PBE0-D3(BJ)//ωB97X-D3(BJ) gives dissociative electron attachment to gas-phase WFCl yielding WF⁻ + Cl (remark: not checked against measurements; a ground state's spin is unsure) a thermochemical threshold energy at 0 K of 3.53 eV.

r²SCAN+rVV10 gives rutile TiO2 ((101) film strained 50% of the way to the lattice of IrO2, space group P21/c, the ideal rutile cell's axes) (remark: this method missed its lab check; r2SCAN+rVV10 missed a lab check of how strain shifts anatase's soft mode; undoped rutile TiO2 comes out much too soft) a soft-mode frequency along a of 111 cm-1, a soft-mode frequency along b of 126 cm-1, a soft-mode frequency along c of 111 cm-1, a soft-mode share of the ionic permittivity along a of 0.68, a soft-mode share of the ionic permittivity along b of 0.97 and a soft-mode share of the ionic permittivity along c of 0.37.

r²SCAN gives TaN [P-6m2] a formation energy of -1.33 eV/atom. In experiments on TaN (phase not stated), the formation enthalpy is -252.3 kJ/mol (298 K).

scalar-relativistic MP2 predicts that an isolated pair of neutral Be and Mn atoms (lowest electronic state found, relative to the separate atoms) (remark: not checked against measurements) has an interaction energy (0.1 Å apart) of 7327.6 eV, an interaction energy (0.125 Å apart) of 5143.3 eV, an interaction energy (0.15 Å apart) of 3788.7 eV, an interaction energy (0.2 Å apart) of 2223.1 eV, an interaction energy (0.25 Å apart) of 1384.7 eV and an interaction energy (0.3 Å apart) of 903.8 eV.

r²SCAN+rVV10 gives the etch step (*O)2Si(OH)2 + HF(g) + H2O(g) → (*O)SiF(OH)2 + *OH + H2O(g) (HF breaking the Si-O back bond, with H2O as the proton's relay) on α-quartz SiO2(0001) with 9.7 geminal silanols per nm² (1.44 nm² cell) (remark: this method missed its lab check on barriers) an activation barrier (from the adsorbed state) of 1.40 eV, a transition-state energy (relative to the separated reactants) of 0.32 eV and a reverse barrier (from the adsorbed products) of 0.57 eV.

RPBE//rev-vdW-DF2 predicts that the reaction SiCl3I* → SiCl3* + I* on Ru/Si-terminated CsCl-type RuSi(110) has an energy of the transition state relative to the gas-phase reactant of 0.93 eV.

HSE06 ΔSCF on r²SCAN+rVV10 geometries gives a C atom (bonded to N and 2 C; C-N 1.38 Å, C-C 1.40 to 1.41 Å) of gaseous benzotriazole (isolated molecule) a core-level C 1s binding energy (from the vacuum level, calibrated to one measured line) of 291.24 eV and a core-level C 1s binding-energy shift (relative to C bonded to 4 H in gaseous CH4) of 0.40 eV.

r²SCAN+rVV10 gives Cu_6 cluster on monolayer MoS2 (lowest form found, unreacted with the surface) (remark: this method missed its lab check) a binding energy per atom against isolated adatoms (positive if bound) of 0.91 eV, an energy to detach one atom as an isolated adatom of 1.76 eV, an energy per atom relative to the bulk metal of 1.44 eV, a binding energy per atom against free atoms (positive if bound) of 2.69 eV, an energy to split into adsorbed clusters of 4 and 2 atoms of 2.44 eV and an energy to split into adsorbed clusters of 3 and 3 atoms of 2.66 eV.

r²SCAN+rVV10 gives an inhibitor layer of acetic acid (bound by AcOH → C2H3O2* + ½ H2) on pristine W(110) (1.48 nm² cell, 0.7 molecules per nm²) a fraction of the surface covered by the molecules' van der Waals spheres of 0.10, a diameter of the widest opening of 10.6 Å and a mean height of the molecules' top atoms above the surface of 4.7 Å.

optB88-vdW//rev-vdW-DF2 predicts that an adlayer of atomic P on Al-terminated RuAl(100) (1.07 nm² cell) (remark: not checked against measurements) has a mean formation energy per adsorbate (0.9 per nm², against PH3(g) and H2(g)) of -1.29 eV, a mean formation energy per adsorbate (3.7 per nm², against PH3(g) and H2(g)) of -1.11 eV, a mean formation energy per adsorbate (5.6 per nm², against PH3(g) and H2(g)) of -0.84 eV, a mean formation energy per adsorbate (9.3 per nm², against PH3(g) and H2(g)) of -0.57 eV, a mean formation energy per adsorbate (11.2 per nm², against PH3(g) and H2(g)) of -0.48 eV and a mean formation energy per adsorbate (13.0 per nm², against PH3(g) and H2(g)) of -0.46 eV.

CCSD(T)//ωB97X-D3(BJ) predicts that the gas-phase dissociative electron attachment e⁻ + P(NMe2)2 → P(NMe2)⁻ + NMe2 (remark: not checked against measurements) has a thermochemical threshold energy at 0 K of 2.12 eV.

PBEsol + spin-orbit coupling + Landauer transport gives the fcc Ir bicrystal boundary of Σ3 asymmetric tilt type, (110)∥(114), tilt axis [1-10] (remark: the same calculation in r2SCAN missed its lab check; may not be converged) a specific resistance of 0.411 fΩ m², a mean electron reflection probability (incident from the (110) grain) of 43.9 %, a mean electron reflection probability (incident from the (114) grain) of 44.6 % and a Landauer conductance per area of 1.079 ×10¹⁵ S/m².

RPBE-D3(0) on r²SCAN+rVV10 geometries gives one molecule of H2 on a freestanding graphene monolayer missing one six-membered ring, with one hydrogen atom on each of the 6 pore-edge atoms (remark: r2SCAN+rVV10 missed its lab check on the few such cases measured) an adsorption energy (in its physisorption well, negative if bound) of -0.093 eV.

r²SCAN + Boltzmann transport with electron-phonon scattering gives C49 TiSi2 (axes a < c < b) (remark: this method missed its lab check) a phonon-limited resistivity at 295 K (along a) of 13.8 μΩ cm, a phonon-limited resistivity at 295 K (along b) of 36.8 μΩ cm, a phonon-limited resistivity at 295 K (along c) of 13.0 μΩ cm, a phonon-limited resistivity at 295 K (from the conductivity's mean over directions) of 17.0 μΩ cm and an electron mean free path at 295 K, as ρλ over the phonon-limited resistivity of 13.0 nm.

PW6B95-D3(BJ)//ωB97X-D3(BJ) gives the gas-phase reaction Hf(CH3)2Cp2 + cyclo[CH2SiH2CH2SiH2] → Hf(CH2SiH2CH2SiH2CH3)(CH3)Cp2 (second reactant: a molecular model of a carbosilane ring of two Si; surface modeled: a low-k organosilicate) (remark: not checked against measurements) a reaction enthalpy at 298 K of -106.2 kJ/mol.

ωB97M-V//ωB97X-D3(BJ) predicts that the gas-phase dissociative electron attachment e⁻ + InH2(OSiMe3) → InH(OSiMe3)⁻ + H (remark: not checked against measurements) has a thermochemical threshold energy at 0 K of 0.91 eV.

PW6B95-D3(BJ)//ωB97X-D3(BJ) gives the abstraction reaction SiF4 + CH3 → SiF3 + CH3F in the gas phase (remark: the same calculation in ωB97M-V missed its lab check on activation energies) an activation enthalpy at 298 K (from separated reactants, doublet path) of 254.9 kJ/mol.

DD-r²SCAN gives N on O's site next to a vacancy of O in InGaZnO4 [P2/m] (with its cations ordered, on the O site with 2 Ga + 2 Zn neighbours at a mean 2.03 Å and the O site with 3 In + 1 Zn neighbours at a mean 2.12 Å, net spin 0 μB at charge +3 and 1 μB at charge +2) (remark: one charge is never the lowest (negative U); a lower electronic state was found; the pair isn't bound at some charges; such values missed their lab check) a relaxation energy (charge +3, from the geometry of charge +2) of 2.13 eV.

r²SCAN predicts that a Ga atom (bonded to 4 O; 3.27 Å from the defect) at an O vacancy holding one H (charge -1; as H on metal; the missing O was bonded to 2 Ga and 1 Zn; nearest metals Ga at 1.9 Å, Zn at 1.9 Å, Ga at 2.4 Å, Zn at 3.2 Å and Ga at 3.3 Å) in amorphous Ga-Zn-O with Ga:Zn = 1:1 (remark: such values missed their lab check; a learned potential made the glass; metals trap two of the electrons, and in HSE06 such forms are almost never as stable as charge +1) has a quadrupole coupling C_Q of ⁷¹Ga of 13.6 MHz and a field-gradient asymmetry η of 0.23.

rev-vdW-DF2 gives C_Ni in NiAl(110) (Al/Ni-terminated, site depth 0.2 Å) (C relaxes off the site) a height of C above the clean surface's top atoms of 0.11 Å, a displacement of C from the lattice site of 1.36 Å, a distance from C to the nearest Ni of 1.87 Å, a distance from C to the nearest Al of 2.00 Å, a Bader charge of C of -1.97 e and a largest displacement of a host atom of 0.30 Å.

PBE0-D3(BJ)//ωB97X-D3(BJ) predicts that the gas-phase dissociative electron attachment e⁻ + TaOCl3 → TaCl3⁻ + O (remark: not checked against measurements; a ground state's spin is unsure) has a thermochemical threshold energy at 0 K of 6.58 eV.

r²SCAN gives interstitial H next to interstitial O in HfZrO4 [Pc] (polar orthorhombic phase, Hf and Zr in alternate (001) planes, charge -1, at a 3-fold site of O, C1 symmetry, local vibrational mode: the 2nd highest of 3 found about its light atoms, a bend or wag of H across its bond to O) (remark: further local modes may be missing) a harmonic wavenumber of 1102 cm-1 and a harmonic wavenumber (¹⁸O in place of ¹⁶O at the defect's O) of 1099 cm-1.

B2GP-PLYP-D3(BJ)//ωB97X-D3(BJ) gives gaseous SiMe3Cl (name: chlorotrimethylsilane) (remark: not checked against measurements) a vertical ionization energy of 10.52 eV and an adiabatic ionization energy of 9.74 eV.

r²SCAN molecular dynamics gives the recoil ejection of H from the surface of (111) surface of copper, initially bare, with 6.1 hydrogen atoms added per square nanometer (kick along the outward normal to the H atom, which has 3 H-Cu bonds to the surface and is outermost, 0.66 nm² cell at 0 K, one trajectory after a recoil of 2.816 eV) a greatest force pulling the H back of 1.99 eV/Å, a rise of the H at the greatest force of 0.89 Å, an angle of its flight from the normal (as the H comes clear) of 3 degrees, a kinetic energy of its lateral motion (as the H comes clear) of 0.00 eV, a kinetic energy of the slab (as the H comes clear) of 0.01 eV and a largest displacement in the slab (as the H comes clear) of 0.02 Å.

ωB97M-V/C-PCM//B3LYP-D4 gives the cleavage of the Si–N bond of the silicon nitride cluster model Si(NH2)3-NHSiH3 by NH3 in aqueous solution (3 further explicit waters, etchant at 1 mol/L, associative path) (remark: this method missed its lab check) a Gibbs energy of the reactant complex relative to the separated reactants (25 °C) of 27.6 kJ/mol, a Gibbs energy of the first transition state relative to the separated reactants (Si-N forms, 25 °C) of 66.9 kJ/mol, a Gibbs energy of the first intermediate relative to the separated reactants (adduct, 25 °C) of 67.6 kJ/mol, a Gibbs energy of the second intermediate relative to the separated reactants (adduct, 25 °C) of 112.1 kJ/mol, a Gibbs energy of the third transition state relative to the separated reactants (Si-N breaks and H transfer, 25 °C) of 127.5 kJ/mol and a Gibbs energy of the product complex relative to the separated reactants (25 °C) of 31.3 kJ/mol.

harmonic transition-state theory on RPBE//rev-vdW-DF2 gives the reaction CH3NH2* → CH2NH2* + H* on Ni(111) a log10 of the forward rate constant in s⁻¹ (200 °C) of 1.6, a log10 of the forward rate constant in s⁻¹ (300 °C) of 3.5, a log10 of the forward rate constant in s⁻¹ (400 °C) of 4.8, a log10 of the backward rate constant in s⁻¹ (300 °C, per site at unit coverages) of 6.4 and a log10 of the reaction probability per collision from the gas (300 °C) of -9.7.

HSE predicts that a S-for-As substitution (S_As) in ordered In0.75Al0.25As [No. 215] (an ordered alloy, with the pure elements as reservoirs) (remark: not checked against measurements) has a formation energy with Fermi level in mid gap of -0.74 eV, a most stable charge with Fermi level in mid gap of 1 e and a formation energy with Fermi level at valence band top (charge +1) of -1.26 eV.

PBEsol + Boltzmann transport with a constant relaxation time predicts that Rh4Ba3Ge16 [No. 139] (r2SCAN structure) (remark: the same calculation in r2SCAN missed its lab check on Hall coefficients for a constant mean free path) has an ordinary weak-field Hall coefficient at 295 K (negative if electron-like) (field along a) of -2.09 ×10⁻¹⁰ m³/C, an ordinary weak-field Hall coefficient at 295 K (negative if electron-like) (field along c) of 4.96 ×10⁻¹⁰ m³/C and an ordinary weak-field Hall coefficient at 295 K (negative if electron-like) (averaged over directions) of 0.264 ×10⁻¹⁰ m³/C.

rev-vdW-DF2//r²SCAN+rVV10 predicts that the reaction HF(g) → F(surface) + 1/2 H2(g) on initially bare Si(100), with buckled dimers (p(2×2)), after adsorbing 16.9 F per nm² (1.18 nm² cell) (remark: r2SCAN+rVV10 missed its lab check on metals; a rebuilt layer, which a real surface needn't reach) has a mean reaction energy (from zero up to this coverage) of -1.53 eV.

HSE06 on r²SCAN+rVV10 geometries gives HfO2 (Pca2₁) (clamped to the polar phase's (001) plane at -1% biaxial strain, in its own lowest orientation) (remark: not checked against measurements) a computed band gap of 6.16 eV.

r²SCAN predicts that a pair made of a C-for-N substitution and a P-for-Si substitution (C_N–P_Si) in beta-Si3N4 (charge +1, Cs symmetry, atom: the defect's C, with 1 P and 2 Si as neighbours) has an on-site force constant (stiffest axis, with all other atoms held) of 36.6 eV/Å², an on-site force constant (middle axis, with all other atoms held) of 33.1 eV/Å² and an on-site force constant (softest axis, with all other atoms held) of 8.75 eV/Å².

HISS gives N on O's site in amorphous In-Ga-Zn oxide (In:Ga:Zn = 5:1:6) (at an O site originally bonded to In at 1.99 Å, In at 2.19 Å, In at 2.20 Å, In at 2.24 Å, Fermi level at the conduction band minimum, against ½N2 and ½O2) (remark: a learned potential made the glass; not checked against measurements, and a related check on crystals missed; a single hole may be bound too weakly; one site in one model) a formation energy (charge 0) of 5.07 eV.